Simulation summary

Task: estimate the r2SCAN+U result for monoclinic Na$_{3}$FeP$_{2}$O$_{8}$ (#15).
Answer: B/G ratio 1.84, P-wave velocity V$_{P}$ 6.65 km s⁻¹, transverse elastic wave velocity v$_{t}$ 3.73 km s⁻¹, Debye sound velocity v$_{D}$ 4.15 km s⁻¹, θ$_{Debye}$ 551 K and lower limit of lattice thermal conductivity 1.6 W m⁻¹ K⁻¹

Q: What does DFT (r2SCAN) give for monoclinic AgCu$_{3}$ (#12)?
A: The interband ε$_{2}$ at 0.5 eV is 8.6, the interband ε$_{2}$ at 0.75 eV is 2.1, the interband ε$_{2}$ at 1 eV is 0.86, the interband ε$_{2}$ at 1.25 eV is 0.45, the interband ε$_{2}$ at 1.5 eV is 0.29 and the interband ε$_{2}$ at 2 eV is 5.6.

Q: What does hybrid DFT (HSE06) give for triclinic Cu$_{2}$TlNa$_{2}$Cl$_{6}$ (#2)?
A: The calculated smallest direct gap is 0.16 eV.

Q: What does DFT (r2SCAN) give for Zr3Pd4P4 (Immm)?
A: The worst-axis ρ$_{0λ}$ is 40.0 ×10⁻¹⁶ Ω m².